single-layer lead iodide supported on Ta$_{2}$Se by r²SCAN+rVV10 with HSE06 band edges (remark: this method failed a lab check: a barrier's change between two contacts, against spectra) => Schottky barrier to the conduction band -0.464 eV
Gd$_{2}$YMg$_{3}$Pd$_{2}$Au in Amm2 by r2SCAN => unsigned quadrupole coupling constant (QCC) of Au 93.0 MHz, position of the highest-frequency peak in the gold NQR spectrum 46.8 MHz
La$_{3}$Ni$_{2}$Pt$_{2}$Ge$_{4}$ in Immm by r2SCAN => V$_{zz}$(Pt) 42.2 ×10²¹ V/m², Pt-site field-gradient asymmetry parameter 0.32
ordered Ga$_{1.5}$Al$_{0.5}$O$_{3}$ in R$\bar{3}$, holmium at the gallium position, Wyckoff position 6c at (0, 0, 0.18), growth conditions giving the defect its lowest formation energy by r²SCAN with HSE06 band edges => formation energy in the +2 charge state with the Fermi level at the valence band maximum 1.05 eV
stannite Cu2CdSnSe4 in I-42m, Sn on Cu's site by HSE06 (remark: further charges may be stable) => trap level E$_{t}$ − E$_{v}$ (3+/2+) 0.07 eV, trap depth E$_{c}$ − E$_{t}$ (3+/2+) 0.54 eV, trap level E$_{t}$ − E$_{v}$ (2+/+) 0.19 eV, trap depth E$_{c}$ − E$_{t}$ (2+/+) 0.42 eV, trap level E$_{t}$ − E$_{v}$ (+/0) 0.61 eV, trap depth E$_{c}$ − E$_{t}$ (+/0) 0.00 eV
YZrPt in Pnma by r2SCAN => V$_{zz}$(Pt) 22.2 ×10²¹ V/m², Pt-site field-gradient asymmetry parameter 0.12
PaTiO4 in P2/c by r²SCAN shifted to the HSE06 gap => refractive index at a wavelength of 589 nm 1.87
BaMo(PO$_{4}$)$_{2}$ in P$\bar{3}$ by r²SCAN+SOC => orbital moment of Mo for c-axis magnetisation -0.053 μB, orbital moment of Mo for a-axis magnetisation -0.100 μB
Mn$_{3}$SiS$_{2}$F$_{6}$ in C2 by r²SCAN+U shifted to the HSE06 gap => principal refractive index at 589 nm (10° from a) 1.85, n$_{b}$(589 nm) 1.86, n (λ = 589 nm, E at 15° to c) 1.96
Mg$_{3}$ZnAl in C2/m by r2SCAN => elastic constant C$_{46}$ -0.3 GPa
LaMgIr$_{4}$ in F$\bar{4}$3m, 193Ir Mössbauer parameters by r2SCAN => nuclear quadrupole splitting of Ir -3.40 mm/s, V$_{zz}$(Ir) -22.0 ×10²¹ V/m², Ir-site field-gradient asymmetry parameter 0.00
Cs2ReI2Cl4 in I4/mmm by r²SCAN+rVV10 => Néel temperature 42 K, magnetic transition temperature from mean-field theory (MFT) 56 K, energy width of the spin-wave spectrum 9.9 meV, maximum magnon propagation speed 7.4 km/s, min. magnon speed 5.8 km/s
ordered In$_{0.8}$Ga$_{0.2}$ in P4/nbm by r2SCAN => E$_{hull}$ 27 meV/atom
Pd$_{6}$PtIn in C2/m by r2SCAN => lowest unscreened intraband plasma energy over electric-field directions 3.70 eV, first (lowest) plasmon energy 21.86 eV
SrSnO3 in R-3c by r2SCAN => hole polaron effective mass 6.2 m_0
Sr$_{8}$CuAu$_{2}$ in C2/m by r2SCAN => unsigned quadrupole coupling constant (QCC) of Au 136 MHz, position of the highest-frequency peak in the gold NQR spectrum 68.7 MHz